DFT results

When the gas-phase ligand exchange Rh(C2H4)2(acac) + Al(CH3)3 → Rh(C2H4)2(CH3) + Al(acac)(CH3)2 (acac: acetylacetonate) is calculated with transition-state theory with Eckart tunneling on ωB97M-V//ωB97X-D3(BJ) (remark: not checked against measurements; one step's saddle wasn't found in DFT; a far lower saddle may exist; overstated, as the saddle lies below the reactants), the log₁₀ of the rate coefficient in cm³ molecule⁻¹ s⁻¹ at 100 °C in the high-pressure limit is -9.5, the log₁₀ of the rate coefficient in cm³ molecule⁻¹ s⁻¹ at 200 °C in the high-pressure limit is -9.5, the log₁₀ of the rate coefficient in cm³ molecule⁻¹ s⁻¹ at 300 °C in the high-pressure limit is -9.9 and the log₁₀ of the rate coefficient in cm³ molecule⁻¹ s⁻¹ at 400 °C in the high-pressure limit is -10.6. When an In atom (bonded to 5 O at 2.05 to 2.40 Å) in a-In-Zn-O (cation ratio In:Zn = 1:3) (defect-free quenched configuration #2) is calculated with LAK on r2SCAN geometries (remark: such values missed their lab check, which had only other elements; a learned potential made the glass), the nuclear quadrupole interaction constant C_Q(¹¹⁵In) is -165 MHz.